First-principles data

At the DFT (LDA) level, a neutral Se monovacancy in 2H-MoSe2 [P6_3/mmc] (24-atom cell, Mo-rich) shows an energy of formation of 2.2 eV.
According to DFT-PBEsol, NbWCN [Pmm2] (under -4.5% of biaxial strain in the (010) plane (on the ordered crystal's own axes)) has a cell parameter a of 2.711 Å, a unit cell dimension b of 3.018 Å and a c-axis length of 4.848 Å.
According to PET-OMAD-S (machine-learned potential), the (11-20) facet of Zr4CN3 [R-3m] (4.9 Å film) has a surface energy γ of 3.2 J m⁻².
At the rVV10 level, the (001) facet of TiCr2Si6 [C222] (12.7 Å film) (remark: doubtful) shows a work function Φ of 4.6 eV.
At the PW91 level, a 2D sheet of Mg2Cd2I5Cl3 (remark: doubtful: it includes the strain energy of another functional's geometry) shows an E_form of -1.2 eV/atom.
According to DFT-PBEsol, the (11-20) facet of CuPt-ordered In0.5Ga0.5Sb (8.9 Å film) has an avg. NN distance rNN of 2.689 Å, a slab thickness d between the centres of the outermost atoms of 7.658 Å and a shortest interatomic distance of 2.638 Å.
At the optB86b-vdW level, the (11-20) surface of Sn2SSe [R-3m] (6.2 Å film) (remark: doubtful: it includes the strain energy of another functional's geometry) shows a surface energy γ of 0.6 J m⁻².
According to PET-OMAD-S (machine-learned potential), GaAlNAs [R3m] has an E_form of -0.3 eV/atom.